Simulation summary

crystal; symmetry; case; theory; remark; result
tetragonal Sc3PdAg2; P4/mmm; (110) facet, 9.4 Å thick film; vdW-DF-C09; -; calculated band gap Eg 0.00 eV
monoclinic RbSO2H; C2/m; F-on-O substitution (site 2 of 3), on 1 of 16 sublattice sites; DFT-LDA; doubtful: it includes the strain energy of another functional's geometry; substitution energy 0.79 eV
orthorhombic Br4I3Cl; Imm2; -; r2SCAN+D3(BJ); -; electron effective mass m* 0.86 m_0
hexagonal Nb3Te4; P6_3/m; Au-on-Nb substitution, on 1 of 12 sublattice sites; TM; -; DOS within ~0.4 eV of EF 0.450 states/eV per atom
Zr3Ti5Au2Ag2; Imm2; -; r2SCAN meta-GGA; -; average distance from Ti to its 12 nearest neighbors 2.977 angstrom
monoclinic Ag8Zn2Ga; C2/m; -; r2SCAN meta-GGA; -; E_form -0.01 eV atom⁻¹
Ga4AlN3P2; C2; -; vdW-DF3-opt2; -; calculated smallest direct gap 1.310 eV
Al5P2Sb3; R3m; neutral P vacancy (site 1 of 2), 70-atom cell, from the pure elements; r2SCAN meta-GGA; doubtful; defect formation energy 4.13 eV
tetragonal KBrF4; I4/mcm; O-on-F substitution, on 1 of 16 sublattice sites; PBEsol+SOC; -; "net spin magnetisation per cell 0.998 μB; largest single-site spin moment (m_max) 0.370 μB; highest atom-resolved orbital moment mL in absolute value 0.000 μB"
Ca2ZnGa6; C2/m; (110) surface, 5.0 Å film; HSE06 hybrid DFT; -; calculated band gap Eg 0.00 eV
cubic SnSSe; F-43m; (110) facet, 9.4 Å thick film; r2SCAN+D3(BJ); -; valence band maximum below the vacuum level 5.74 eV
SbSI; C2/m; Br substituting for I, 1 in 12; r2SCAN+D3(BJ); -; "unit-cell parameter a 12.62 angstrom; b 4.064 angstrom; lattice constant c 8.904 angstrom; avg. dopant–NN distance (2 neighbors) 2.940 angstrom; ΔV/V (per-atom volumes) -0.802 %"
rhombohedral Lu3Te2SeH3; R32; -; vdW-DF-cx; -; compression modulus 82 GPa
monoclinic ordered Hf1.5Zr0.5NiGeSi; Cm; -; SevenNet-l3i5 (machine-learned potential); -; compression modulus 159 GPa
hexagonal SrCaNI; P-6m2; neutral Sr vacancy defect, 32-atom supercell, elemental reference states; r2SCAN meta-GGA; -; defect formation energy 4.60 eV
mitrofanovite Pt3Te4; R-3m; I-on-Te substitution (site 2 of 2), on 1 of 16 sublattice sites; r2SCAN+D3(BJ); -; substitution energy 0.46 eV